formula, symmetry, system, functional, remark, result
trigonal Al5Ga3N8, P3m1, "Pb dopant on a Ga site (Pb_Ga) (site 2 of 3), Pb doping level: 16.7%", TPSS, "doubtful: the moment doesn't fit the electron count, so bands are partly filled on this k-mesh", net spin magnetization integrated over the cell 0.812 Bohr magnetons; maximum local spin moment 0.262 Bohr magnetons
GeSnO4, Cmmm, -, vdW-DF, doubtful: it includes the strain energy of another functional's geometry, E_f -1.39 eV per atom
monoclinic SnGeSSe, Pm, -, optB86b-vdW, doubtful, electron band mass 0.45 mₑ
rhombohedral BiSbSe2Te, R3m, "atomically thin sheet, thickness 1 layer", r2SCAN+D3(BJ), -, average distance from each atom to its closest neighbor 2.896 Å; distance between the outermost atomic planes 7.217 Å; cell parameter a 4.155 Å
monoclinic Ge5S2Te3(010) surface, Cm, 8.0 Å thick film, HSE06@PBE, -, computed bandgap 1.19 eV
Y3SiN4Br, P-43m, "Hf substituting for Y, 1 in 12", MACE-MPA-0 (machine-learned potential), -, substitution energy E_sub 0.43 eV
orthorhombic Nb3TaN4, Pmm2, -, PBEsol, -, DOS near EF (about ±0.4 eV) 0.203 states/eV per atom
orthorhombic GaInAsSb, Pmm2, "Sn dopant on a Ga site (Sn_Ga), 1-in-8 replacement", WC, doubtful: it includes the strain energy of another functional's geometry, substitution energy E_sub 0.67 eV
orthorhombic Ni2CoSi6, Immm, "neutral Ni vacancy defect (Vac_Ni), 36-atom supercell, elemental reference states", SCAN, doubtful: it includes the strain energy of another functional's geometry, ΔEf 2.76 eV
monoclinic Zn2Cd2S3Se, Pm, "Sb dopant on a S site (Sb_S) (site 2 of 3), Sb doping level: 16.7%", PBEsol+D3(BJ), -, computed largest Eg near the Fermi energy 0.203 eV; computed energy gap between occupied and unoccupied states 0.000 eV
tetragonal Al2RhRu, P4/mmm, "neutral Ru vacancy defect (Vac_Ru), 32-atom host supercell", PBEsol, -, average outward displacement of the defect's nearest neighbors -0.008 Å; maximum host-atom displacement 0.019 Å
Sc2GaAlN4, I-4, "Pb substituting for Sc (site 2 of 2), 10% Pb", PBEsol, -, net spin magnetization integrated over the cell 0.925 Bohr magnetons; maximum local spin moment 0.126 Bohr magnetons